Relaxed structures from a DFT study of the aqueous cleavage of the Si-N bond of SiF3-N(CH3)2 (a cluster model of SiCN) by water (helped by H3PO4); 3 further explicit waters

They can include metastable forms and fragments. Learned potentials proposed many of the starting structures.

The reactants' complex (2 C, 3 F, 17 H, 1 N, 8 O, 1 P and 1 Si atoms, singlet), relaxed in B3LYP-D4 in a continuum of water:
33
pbc="F F F"
C 1.146 -0.751 -2.993
N 0.626 -1.087 -1.646
C 1.609 -1.819 -0.818
Si -1.016 -1.488 -1.559
F -1.487 -2.51 -2.688
F -1.397 -2.156 -0.176
F -1.931 -0.209 -1.779
O 0.193 -1.58 2.707
O -0.657 0.537 1.209
P 0.288 1.639 0.849
O 0.861 1.427 -0.607
O 1.497 1.799 1.825
O -0.32 3.074 0.865
O -2.627 3.27 -0.233
O -3.344 0.879 0.836
O 2.625 -0.405 2.514
H 1.41 -1.662 -3.555
H 2.044 -0.125 -2.885
H 0.398 -0.182 -3.564
H 2.505 -1.193 -0.696
H 1.193 -2.023 0.176
H 1.902 -2.77 -1.293
H -0.186 -0.866 2.14
H 1.814 -0.963 2.655
H 0.08 -2.395 2.196
H -3.76 0.993 1.704
H 1.98 0.934 2.097
H -1.223 3.181 0.382
H -2.596 3.196 -1.199
H -3.022 2.417 0.09
H -2.394 0.685 1.028
H 0.736 0.492 -0.965
H 3.053 -0.341 3.382

The products' complex (2 C, 3 F, 17 H, 1 N, 8 O, 1 P and 1 Si atoms, singlet), relaxed in B3LYP-D4 in a continuum of water:
33
pbc="F F F"
C 2.94 0.229 -0.571
N 1.641 0.615 0.032
C 1.751 1.363 1.308
Si -2.531 0.77 -0.018
F -4.12 1.125 -0.168
F -2.956 -0.902 0.018
F -2.157 2.429 -0.006
O 0.358 2.263 -1.971
O -0.428 -1.37 2.473
P -0.241 -2.597 1.504
O -1.673 -2.996 0.958
O 0.573 -2.064 0.269
O 0.403 -3.727 2.201
O -0.499 -1.839 -1.994
O -1.644 0.491 -1.392
O -1.889 0.585 1.526
H 3.485 -0.411 0.135
H 2.744 -0.319 -1.501
H 3.519 1.137 -0.782
H 2.328 2.279 1.134
H 0.742 1.612 1.656
H 2.258 0.731 2.048
H 0.241 3.206 -1.775
H 1.117 1.19 -0.658
H -1.169 -2.515 -2.179
H -2.194 -2.243 0.572
H 1.092 -0.25 0.188
H 0.77 2.232 -2.848
H 0.112 -2.052 -0.667
H -1.039 1.217 -1.671
H -1.003 -0.992 -1.836
H -0.983 -0.608 2.109
H -1.549 1.41 1.904

An intermediate (2 C, 3 F, 17 H, 1 N, 8 O, 1 P and 1 Si atoms, singlet), relaxed in B3LYP-D4 in a continuum of water:
33
pbc="F F F"
C -0.517 0.221 2.186
N -1.128 -0.753 1.243
C -1.918 -1.765 1.992
Si 0.083 -1.441 -0.159
F 1.017 -1.957 -1.449
F -0.051 -2.995 0.448
F 1.43 -1.133 0.807
O -1.482 -1.804 -1.113
O 2.197 1.005 -1.773
P 0.625 1.13 -1.844
O 0.002 0.195 -0.783
O 0.174 0.894 -3.242
O 0.236 2.587 -1.394
O -1.832 -0.832 -3.427
O 1.274 3.257 0.901
O 2.964 1.08 0.762
H -1.31 0.694 2.781
H 0.025 0.987 1.622
H 0.175 -0.305 2.853
H -1.245 -2.353 2.627
H -2.659 -1.252 2.621
H -2.432 -2.43 1.291
H -1.715 -2.746 -1.151
H -1.641 -1.398 -2.056
H 2.592 1.07 -0.852
H 1.959 2.555 0.989
H 3.887 0.974 1.037
H 0.612 2.883 -0.497
H -1.115 -0.138 -3.454
H -2.669 -0.346 -3.489
H 1.764 4.092 0.85
H -1.805 -0.219 0.69
H 2.505 0.242 0.983

An intermediate (2 C, 3 F, 17 H, 1 N, 8 O, 1 P and 1 Si atoms, singlet), relaxed in B3LYP-D4 in a continuum of water:
33
pbc="F F F"
C 1.839 -1.224 2.289
N 1.333 -1.02 0.904
C 2.404 -1.326 -0.085
Si -0.359 -1.893 0.525
F -0.979 -1.141 1.835
F -1.807 -2.665 0.244
F 0.399 -3.32 0.701
O -0.057 2.312 -1.939
O -0.414 0.027 -3.124
P -1.193 -1.035 -2.27
O -0.377 -1.068 -0.913
O -1.269 -2.338 -2.958
O -2.609 -0.467 -1.921
O 0.826 1.832 0.561
O -1.668 1.629 1.698
O -2.611 1.873 -0.895
H 1.081 -0.898 3.01
H 2.065 -2.287 2.443
H 2.755 -0.634 2.43
H 2.041 -1.113 -1.096
H 3.282 -0.701 0.129
H 2.684 -2.384 -0.006
H 0.391 3.032 -2.407
H 0.39 2.212 -1.057
H -0.243 0.926 -2.684
H -1.647 0.706 2.007
H 1.143 -0.005 0.807
H 1.444 2.428 1.011
H -0.022 1.891 1.062
H -2.37 1.801 0.058
H -2.016 2.15 2.439
H -2.635 0.468 -1.481
H -1.8 2.233 -1.318

An intermediate (2 C, 3 F, 17 H, 1 N, 8 O, 1 P and 1 Si atoms, singlet), relaxed in B3LYP-D4 in a continuum of water:
33
pbc="F F F"
C -1.003 -1.068 -1.841
N 0.308 -1.116 -1.138
C 1.421 -0.979 -2.118
Si 0.499 -2.622 0.075
F 1.958 -2.012 0.506
F 0.714 -3.937 1.084
F 0.411 -3.603 -1.22
O -0.834 -2.076 0.9
O -1.629 0.384 1.56
P -0.42 1.399 1.65
O 0.485 1.275 0.468
O 0.319 1.179 3.013
O -1.098 2.785 1.855
O -2.168 3.755 -0.257
O -0.213 2.68 -1.792
O 2.297 -0.492 2.942
H -1.101 -1.948 -2.489
H -1.052 -0.159 -2.456
H -1.816 -1.056 -1.108
H 1.282 -0.054 -2.693
H 2.378 -0.937 -1.587
H 1.415 -1.837 -2.802
H -1.113 -2.635 1.643
H 2.269 -1.02 2.124
H -1.367 -0.539 1.283
H 0.08 2.107 -1.044
H 1.086 0.508 2.989
H -1.553 3.196 1.027
H -2.131 4.724 -0.282
H -1.513 3.442 -0.936
H -0.521 2.065 -2.476
H 0.355 -0.269 -0.541
H 2.253 -1.141 3.663
